Calculated properties

rhombohedral Ag$_{7}$Ca$_{3}$Pd$_{2}$ in No. 166 by r2SCAN => ρλ along the worst axis 14.7 ×10⁻¹⁶ Ω m²
orthorhombic Ca$_{6}$InNi$_{2}$ in No. 71 by r2SCAN => ρλ along the worst axis 47.3 ×10⁻¹⁶ Ω m², spin polarization of the current -27 %
tetragonal GeLaSn$_{2}$ in No. 123 by r2SCAN => ρλ along the worst axis 11.2 ×10⁻¹⁶ Ω m²
tetragonal BaPPd$_{2}$Sb in No. 139 by r2SCAN => ρλ along the worst axis 101 ×10⁻¹⁶ Ω m²
tetragonal AlCScZr$_{2}$ in No. 123 by r2SCAN => ρλ along the worst axis 17.6 ×10⁻¹⁶ Ω m²
monoclinic La$_{8}$N$_{4}$O$_{3}$ in No. 12 by r2SCAN => ρλ along the worst axis 25.8 ×10⁻¹⁶ Ω m², spin polarization of the current -23 %
trigonal O$_{6}$PtRuSr in No. 149 by r2SCAN => ρλ along the worst axis 115 ×10⁻¹⁶ Ω m², spin polarization of the current 100 %
monoclinic ordered CuSe$_{0.5}$S$_{1.5}$ in No. 6 by r2SCAN => ρλ along the worst axis 16.1 ×10⁻¹⁶ Ω m²
tetragonal Ir$_{2}$LaV$_{2}$ in No. 139 by r2SCAN => ρλ along the worst axis 42.0 ×10⁻¹⁶ Ω m²
CoS in C2/m by r2SCAN+rVV10 => ρλ along the worst axis 688 ×10⁻¹⁶ Ω m²
Zr2NiGeSi in C2/m by r2SCAN => ρλ along the worst axis 24.3 ×10⁻¹⁶ Ω m²
hexagonal InPt$_{2}$Zr in No. 194 by r2SCAN => ρλ along the worst axis 16.8 ×10⁻¹⁶ Ω m²
tetragonal Ca$_{2}$La$_{2}$NSb$_{2}$ in No. 139 by r2SCAN+rVV10 => ρλ along the worst axis 59.2 ×10⁻¹⁶ Ω m²
orthorhombic BaCa$_{5}$Mg$_{6}$ in No. 65 by r2SCAN => ρλ along the worst axis 21.7 ×10⁻¹⁶ Ω m²
tetragonal HfPdTi in No. 129 by r2SCAN => ρλ along the worst axis 18.0 ×10⁻¹⁶ Ω m²
monoclinic Co$_{7}$Ir$_{3}$ in No. 12 by r2SCAN => ρλ along the worst axis 9.58 ×10⁻¹⁶ Ω m², spin polarization of the current 11 %